Relaxed structures from a DFT study of interstitial Hf at the Lomer edge dislocation in Si (Fd-3m)

They can include metastable forms and reference structures, such as a clean host or a free molecule. Learned potentials proposed many of the starting structures, and made any amorphous part.

The defect in the dipole's cell (HfSi560, charge +2), relaxed in r2SCAN:
561
Lattice="19.118 -19.3038 -1.9265 19.1181 19.3038 1.9234 0 0 15.3992" pbc="T T T"
Si 19.217 -17.235 0.008
Si 21.234 -15.855 -0.002
Si 17.461 -15.767 0.027
Si 15.891 -11.669 0
Si 19.646 -11.703 0.013
Si 23.47 -11.728 0.001
Si 12.124 -11.548 0.001
Si 25.448 -10.372 0
Si 10.19 -10.288 -0.001
Si 14.047 -10.284 -0.001
Si 17.782 -10.307 0
Si 21.566 -10.322 0.004
Si 8.267 -6.47 -0.001
Si 12.108 -6.468 -0.001
Si 15.817 -6.303 -0.001
Si 19.518 -6.188 -0.001
Si 23.379 -6.166 -0.001
Si 27.305 -6.073 0.008
Si 31.243 -6.055 -0.001
Si 10.186 -5.235 -0.001
Si 6.484 -5.02 -0.001
Si 13.89 -5.018 -0.001
Si 17.568 -4.809 -0.002
Si 21.381 -4.802 -0.001
Si 25.266 -4.744 0.003
Si 33.304 -4.749 0.016
Si 29.257 -4.626 0.029
Si 9.002 -1.244 -0.001
Si 11.382 -1.243 -0.001
Si 5.422 -0.764 0.001
Si 14.97 -0.761 -0.002
Si 31.699 -0.765 0.02
Si 1.568 -0.698 0.008
Si 18.839 -0.706 -0.001
Si 22.706 -0.667 0
Si 35.944 -0.627 0.018
Si 26.641 -0.549 0.009
Si 18.855 -18.586 1.925
Si 21.402 -14.486 1.925
Si 19.558 -13.072 1.934
Si 23.402 -13.132 1.923
Si 15.824 -12.982 1.924
Si 10.188 -9.007 1.923
Si 14.044 -9.001 1.924
Si 17.775 -8.973 1.924
Si 21.552 -8.936 1.926
Si 25.434 -8.945 1.927
Si 29.301 -8.937 1.925
Si 8.256 -7.744 1.924
Si 12.119 -7.742 1.923
Si 15.887 -7.613 1.924
Si 19.621 -7.553 1.924
Si 23.467 -7.56 1.926
Si 27.357 -7.505 1.935
Si 10.188 -3.99 1.924
Si 6.579 -3.721 1.925
Si 13.798 -3.718 1.924
Si 17.379 -3.454 1.923
Si 21.201 -3.433 1.924
Si 33.44 -3.356 1.938
Si 25.14 -3.346 1.926
Si 8.5 -2.475 1.924
Si 11.876 -2.475 1.924
Si 4.986 -2.094 1.925
Si 15.393 -2.093 1.923
Si 19.188 -2.048 1.924
Si 23.041 -2.019 1.925
Si 35.536 -2.006 1.925
Si 27.031 -1.903 1.932
Si 7.946 1.897 1.925
Si 12.448 1.896 1.924
Si 3.953 2.03 1.929
Si 16.447 2.024 1.923
Si 20.304 2.057 1.924
Si 24.1 2.1 1.925
Si 31.018 2.434 1.918
Si 27.618 2.483 1.927
Si 10.198 3.111 1.924
Si 6.055 3.349 1.925
Si 14.342 3.344 1.924
Si 18.288 3.44 1.924
Si 22.114 3.463 1.924
Si 25.695 3.727 1.925
Si 32.901 3.746 1.923
Si 29.335 3.968 1.914
Si 8.256 7.48 1.925
Si 12.129 7.48 1.924
Si 16.035 7.57 1.923
Si 19.877 7.565 1.923
Si 23.61 7.627 1.923
Si 27.388 7.735 1.917
Si 10.191 8.92 1.926
Si 14.054 8.931 1.924
Si 17.951 8.958 1.923
Si 21.719 8.989 1.923
Si 25.461 9.002 1.92
Si 23.679 12.992 1.924
Si 16.093 13.138 1.919
Si 19.97 13.117 1.921
Si 18.093 14.501 1.939
Si 21.926 14.49 1.926
Si 17.61 -14.436 1.951
Si 29.246 -3.165 1.953
Si 31.484 -2.004 1.981
Si 34.589 2.227 2.037
Si 19.206 -17.238 3.848
Si 21.223 -15.86 3.847
Si 17.402 -15.827 3.848
Si 15.888 -11.668 3.848
Si 19.644 -11.704 3.848
Si 23.466 -11.732 3.847
Si 12.118 -11.543 3.849
Si 25.444 -10.378 3.849
Si 10.185 -10.285 3.849
Si 14.044 -10.283 3.848
Si 17.78 -10.308 3.848
Si 21.564 -10.323 3.848
Si 8.268 -6.471 3.85
Si 12.108 -6.468 3.849
Si 15.818 -6.302 3.848
Si 19.519 -6.187 3.848
Si 23.386 -6.16 3.849
Si 10.187 -5.235 3.849
Si 6.486 -5.021 3.849
Si 13.89 -5.018 3.849
Si 17.569 -4.808 3.848
Si 21.384 -4.802 3.848
Si 9 -1.243 3.849
Si 11.381 -1.242 3.849
Si 5.413 -0.763 3.85
Si 14.97 -0.761 3.848
Si 18.84 -0.706 3.849
Si 22.711 -0.665 3.849
Si 31.936 -0.558 3.842
Si 7.547 0.548 3.849
Si 12.838 0.547 3.849
Si 3.609 0.674 3.85
Si 16.778 0.672 3.848
Si 20.649 0.714 3.848
Si 24.518 0.767 3.85
Si 28.108 1.242 3.848
Si 10.195 4.571 3.849
Si 14.217 4.74 3.849
Si 18.109 4.81 3.848
Si 21.925 4.819 3.848
Si 25.603 5.027 3.85
Si 29.321 5.224 3.841
Si 8.235 6.034 3.849
Si 12.156 6.033 3.849
Si 16.108 6.168 3.849
Si 19.972 6.198 3.848
Si 23.675 6.315 3.849
Si 27.398 6.461 3.844
Si 21.718 10.327 3.846
Si 25.459 10.286 3.847
Si 14.051 10.366 3.849
Si 17.95 10.351 3.846
Si 16.028 11.735 3.849
Si 19.87 11.749 3.848
Si 23.613 11.677 3.848
Si 18.276 15.89 3.849
Si 27.323 -6.059 3.857
Si 31.26 -6.049 3.852
Si 33.328 -4.759 3.857
Si 25.276 -4.741 3.851
Si 29.28 -4.612 3.867
Si 1.545 -0.704 3.852
Si 35.906 -0.654 3.85
Si 26.65 -0.545 3.852
Si 34.091 0.763 3.855
Si 30.489 1.235 3.853
Si 6.174 4.744 3.85
Si 33.009 5.04 3.854
Si 31.224 6.484 3.85
Si 12.12 11.808 3.855
Si 22.116 15.847 3.85
Si 20.307 17.259 3.85
Si 17.609 -14.437 5.745
Si 18.855 -18.586 5.77
Si 21.401 -14.487 5.769
Si 19.558 -13.073 5.761
Si 23.401 -13.134 5.771
Si 15.824 -12.982 5.772
Si 10.188 -9.008 5.775
Si 14.044 -9.001 5.773
Si 17.776 -8.973 5.772
Si 21.553 -8.936 5.769
Si 25.435 -8.946 5.771
Si 29.304 -8.937 5.772
Si 8.256 -7.744 5.775
Si 12.119 -7.742 5.774
Si 15.887 -7.613 5.773
Si 19.621 -7.553 5.772
Si 23.469 -7.56 5.771
Si 27.358 -7.508 5.772
Si 10.189 -3.99 5.774
Si 6.58 -3.721 5.774
Si 13.799 -3.717 5.773
Si 17.38 -3.454 5.773
Si 21.204 -3.432 5.772
Si 25.149 -3.342 5.772
Si 33.455 -3.349 5.772
Si 29.288 -3.126 5.772
Si 8.501 -2.475 5.773
Si 11.877 -2.475 5.774
Si 4.986 -2.095 5.774
Si 15.394 -2.093 5.773
Si 19.189 -2.048 5.773
Si 23.045 -2.018 5.773
Si 35.559 -2.022 5.771
Si 27.044 -1.898 5.773
Si 31.555 -1.912 5.772
Si 7.942 1.897 5.774
Si 12.447 1.896 5.774
Si 3.943 2.026 5.774
Si 16.446 2.024 5.773
Si 20.302 2.057 5.773
Si 24.097 2.101 5.773
Si 34.522 2.115 5.772
Si 27.617 2.48 5.772
Si 31.002 2.469 5.773
Si 10.195 3.11 5.773
Si 6.049 3.345 5.773
Si 14.341 3.344 5.774
Si 18.286 3.44 5.773
Si 22.11 3.464 5.774
Si 25.694 3.724 5.773
Si 32.915 3.727 5.772
Si 29.314 3.986 5.773
Si 8.255 7.479 5.774
Si 12.129 7.479 5.773
Si 16.036 7.57 5.773
Si 19.876 7.567 5.772
Si 23.607 7.629 5.773
Si 27.386 7.735 5.773
Si 10.191 8.918 5.775
Si 14.055 8.931 5.774
Si 17.951 8.959 5.772
Si 21.716 8.992 5.773
Si 25.46 9.002 5.773
Si 23.68 12.991 5.772
Si 16.107 13.132 5.777
Si 19.969 13.12 5.771
Si 18.1 14.506 5.772
Si 21.927 14.488 5.773
Si 19.218 -17.236 7.688
Si 21.235 -15.855 7.697
Si 17.461 -15.769 7.668
Si 15.891 -11.669 7.697
Si 19.646 -11.703 7.682
Si 23.469 -11.73 7.693
Si 12.124 -11.548 7.697
Si 25.446 -10.377 7.694
Si 10.189 -10.288 7.7
Si 14.046 -10.284 7.698
Si 17.782 -10.308 7.696
Si 21.565 -10.323 7.689
Si 8.268 -6.47 7.699
Si 12.109 -6.468 7.699
Si 15.818 -6.303 7.698
Si 19.52 -6.187 7.696
Si 23.385 -6.163 7.695
Si 27.323 -6.06 7.687
Si 31.26 -6.049 7.693
Si 10.187 -5.235 7.699
Si 6.485 -5.021 7.699
Si 13.89 -5.018 7.698
Si 17.569 -4.809 7.697
Si 21.385 -4.802 7.696
Si 33.328 -4.759 7.687
Si 25.275 -4.742 7.693
Si 29.28 -4.612 7.677
Si 9 -1.243 7.698
Si 11.381 -1.242 7.699
Si 5.413 -0.763 7.698
Si 14.97 -0.761 7.697
Si 1.545 -0.704 7.696
Si 18.84 -0.706 7.698
Si 22.711 -0.665 7.697
Si 35.906 -0.654 7.692
Si 31.936 -0.558 7.702
Si 26.65 -0.545 7.693
Si 7.547 0.548 7.698
Si 12.838 0.547 7.698
Si 3.609 0.673 7.698
Si 16.778 0.672 7.698
Si 20.649 0.714 7.697
Si 24.518 0.767 7.696
Si 34.091 0.763 7.689
Si 28.109 1.243 7.697
Si 30.49 1.235 7.693
Si 10.195 4.571 7.698
Si 6.174 4.743 7.697
Si 14.218 4.74 7.698
Si 18.109 4.81 7.698
Si 21.924 4.821 7.698
Si 25.602 5.028 7.697
Si 33.008 5.04 7.69
Si 29.321 5.223 7.705
Si 8.235 6.033 7.698
Si 12.156 6.033 7.698
Si 16.108 6.169 7.698
Si 19.971 6.201 7.698
Si 23.674 6.317 7.697
Si 27.398 6.46 7.702
Si 31.224 6.484 7.694
Si 17.955 10.347 7.699
Si 21.717 10.329 7.698
Si 25.458 10.287 7.699
Si 14.054 10.364 7.699
Si 16.035 11.727 7.699
Si 23.613 11.678 7.698
Si 12.124 11.806 7.698
Si 19.87 11.752 7.698
Si 22.118 15.845 7.698
Si 18.288 15.875 7.698
Si 20.309 17.253 7.697
Si 34.587 2.226 9.508
Si 18.894 -18.564 9.631
Si 21.414 -14.478 9.617
Si 17.637 -14.408 9.59
Si 19.579 -13.051 9.608
Si 23.411 -13.127 9.619
Si 15.832 -12.978 9.625
Si 10.189 -9.008 9.624
Si 14.045 -9.001 9.623
Si 17.778 -8.973 9.621
Si 21.549 -8.942 9.619
Si 25.433 -8.946 9.617
Si 29.301 -8.937 9.62
Si 8.257 -7.744 9.624
Si 12.12 -7.742 9.623
Si 15.888 -7.614 9.622
Si 19.622 -7.553 9.621
Si 23.465 -7.564 9.618
Si 27.356 -7.506 9.609
Si 10.188 -3.99 9.623
Si 6.579 -3.721 9.623
Si 13.798 -3.718 9.623
Si 17.379 -3.454 9.622
Si 21.201 -3.434 9.621
Si 33.44 -3.357 9.606
Si 25.139 -3.347 9.618
Si 29.246 -3.165 9.593
Si 8.5 -2.474 9.623
Si 11.876 -2.475 9.623
Si 4.985 -2.094 9.623
Si 15.393 -2.093 9.622
Si 19.188 -2.048 9.622
Si 23.04 -2.019 9.62
Si 31.485 -2.003 9.564
Si 35.536 -2.006 9.617
Si 27.03 -1.903 9.613
Si 7.946 1.897 9.622
Si 12.448 1.896 9.623
Si 3.953 2.03 9.619
Si 16.447 2.024 9.623
Si 20.304 2.057 9.622
Si 24.1 2.101 9.621
Si 31.019 2.435 9.627
Si 27.618 2.484 9.618
Si 10.198 3.111 9.623
Si 6.055 3.348 9.621
Si 14.342 3.344 9.623
Si 18.288 3.44 9.623
Si 22.113 3.464 9.622
Si 25.694 3.728 9.621
Si 32.901 3.747 9.62
Si 29.335 3.968 9.632
Si 8.257 7.479 9.622
Si 12.13 7.479 9.623
Si 16.036 7.57 9.624
Si 19.877 7.566 9.625
Si 23.608 7.629 9.623
Si 27.387 7.735 9.628
Si 10.192 8.919 9.622
Si 14.055 8.931 9.623
Si 17.952 8.959 9.625
Si 21.717 8.992 9.623
Si 25.461 9.002 9.625
Si 23.679 12.993 9.622
Si 16.107 13.132 9.621
Si 19.969 13.12 9.626
Si 18.099 14.507 9.624
Si 21.926 14.489 9.622
Si 19.275 -17.223 11.547
Si 21.271 -15.841 11.547
Si 17.584 -15.694 11.546
Si 15.896 -11.665 11.548
Si 19.644 -11.706 11.547
Si 23.47 -11.729 11.546
Si 12.124 -11.546 11.549
Si 25.448 -10.373 11.545
Si 10.189 -10.287 11.549
Si 14.048 -10.284 11.548
Si 17.785 -10.304 11.547
Si 21.564 -10.324 11.546
Si 8.267 -6.47 11.549
Si 12.108 -6.468 11.548
Si 15.818 -6.304 11.548
Si 19.518 -6.189 11.546
Si 23.378 -6.168 11.544
Si 27.304 -6.074 11.536
Si 31.242 -6.056 11.545
Si 10.187 -5.235 11.548
Si 6.485 -5.02 11.548
Si 13.89 -5.018 11.548
Si 17.568 -4.809 11.547
Si 21.381 -4.803 11.546
Si 25.265 -4.745 11.541
Si 33.303 -4.749 11.529
Si 29.257 -4.627 11.515
Si 9.002 -1.244 11.547
Si 11.382 -1.242 11.549
Si 5.421 -0.763 11.547
Si 14.97 -0.761 11.547
Si 31.701 -0.763 11.525
Si 1.567 -0.699 11.54
Si 18.839 -0.706 11.547
Si 22.706 -0.667 11.545
Si 35.942 -0.627 11.525
Si 26.641 -0.549 11.536
Si 7.553 0.549 11.548
Si 12.838 0.547 11.548
Si 3.626 0.683 11.547
Si 16.778 0.672 11.547
Si 20.648 0.714 11.546
Si 24.514 0.766 11.544
Si 34.337 1.071 11.502
Si 28.088 1.247 11.545
Si 30.472 1.185 11.542
Si 10.198 4.571 11.548
Si 6.18 4.745 11.546
Si 14.219 4.74 11.548
Si 18.112 4.809 11.548
Si 21.929 4.818 11.548
Si 25.607 5.027 11.546
Si 33.017 5.039 11.55
Si 8.239 6.035 11.547
Si 12.158 6.033 11.548
Si 16.11 6.168 11.548
Si 19.975 6.198 11.549
Si 23.677 6.316 11.547
Si 31.232 6.484 11.547
Si 21.718 10.327 11.55
Si 25.456 10.29 11.548
Si 14.051 10.366 11.548
Si 16.028 11.735 11.548
Si 19.869 11.749 11.548
Si 23.611 11.68 11.547
Si 12.119 11.808 11.542
Si 22.116 15.847 11.546
Si 18.276 15.89 11.548
Si 20.307 17.259 11.545
Si 29.332 5.216 11.556
Si 27.405 6.456 11.554
Si 17.95 10.351 11.551
Si 18.894 -18.564 13.464
Si 21.414 -14.478 13.478
Si 17.637 -14.408 13.503
Si 19.579 -13.051 13.486
Si 23.411 -13.126 13.474
Si 15.832 -12.978 13.471
Si 10.189 -9.008 13.474
Si 14.045 -9.001 13.473
Si 17.778 -8.973 13.474
Si 21.549 -8.941 13.473
Si 25.434 -8.944 13.472
Si 29.299 -8.939 13.472
Si 8.256 -7.744 13.474
Si 12.12 -7.742 13.473
Si 15.888 -7.614 13.473
Si 19.622 -7.553 13.473
Si 23.465 -7.562 13.472
Si 27.358 -7.502 13.472
Si 10.187 -3.991 13.473
Si 6.58 -3.721 13.473
Si 13.798 -3.719 13.473
Si 17.376 -3.455 13.472
Si 21.194 -3.437 13.472
Si 25.114 -3.359 13.471
Si 33.362 -3.371 13.472
Si 29.112 -3.237 13.471
Si 8.501 -2.473 13.473
Si 11.876 -2.476 13.473
Si 4.99 -2.091 13.474
Si 15.392 -2.093 13.472
Si 31.286 -2.071 13.472
Si 35.61 -2.05 13.471
Si 19.184 -2.048 13.472
Si 23.029 -2.018 13.472
Si 26.981 -1.893 13.472
Hf 33.57 -0.383 13.475
Si 7.954 1.897 13.473
Si 12.451 1.896 13.473
Si 3.974 2.03 13.474
Si 16.451 2.024 13.473
Si 20.311 2.057 13.472
Si 24.113 2.098 13.473
Si 34.744 2.339 13.472
Si 31.054 2.383 13.473
Si 27.634 2.484 13.472
Si 10.202 3.111 13.473
Si 14.345 3.344 13.473
Si 6.068 3.351 13.473
Si 18.292 3.44 13.473
Si 22.123 3.463 13.473
Si 25.707 3.731 13.472
Si 32.931 3.729 13.472
Si 29.372 3.948 13.472
Si 8.256 7.48 13.473
Si 12.129 7.48 13.473
Si 16.035 7.57 13.474
Si 19.877 7.565 13.473
Si 23.61 7.627 13.473
Si 27.385 7.74 13.473
Si 10.191 8.92 13.472
Si 14.054 8.931 13.473
Si 17.952 8.958 13.474
Si 21.718 8.99 13.473
Si 25.459 9.005 13.473
Si 23.678 12.993 13.472
Si 16.092 13.138 13.479
Si 19.97 13.117 13.476
Si 18.093 14.502 13.458
Si 21.925 14.491 13.47
Si 7.553 0.549 15.399
Si 12.838 0.547 15.398
Si 3.627 0.683 15.4
Si 16.779 0.671 15.398
Si 20.649 0.714 15.398
Si 24.515 0.765 15.401
Si 34.343 1.074 15.442
Si 28.089 1.247 15.398
Si 30.472 1.183 15.403
Si 10.197 4.571 15.398
Si 6.18 4.746 15.4
Si 14.219 4.74 15.398
Si 18.112 4.809 15.398
Si 21.929 4.818 15.398
Si 25.607 5.026 15.399
Si 33.017 5.039 15.394
Si 29.333 5.216 15.389
Si 8.239 6.036 15.399
Si 12.157 6.034 15.398
Si 16.109 6.168 15.398
Si 19.975 6.198 15.398
Si 23.678 6.315 15.397
Si 27.406 6.455 15.391
Si 31.232 6.484 15.397
Si 17.95 10.349 15.398
Si 21.719 10.325 15.398
Si 25.456 10.291 15.397
Si 14.049 10.364 15.398
Si 16.026 11.731 15.398
Si 19.87 11.747 15.398
Si 23.611 11.681 15.397
Si 12.116 11.807 15.398
Si 18.35 15.846 15.399
Si 22.125 15.84 15.398
Si 20.336 17.278 15.397
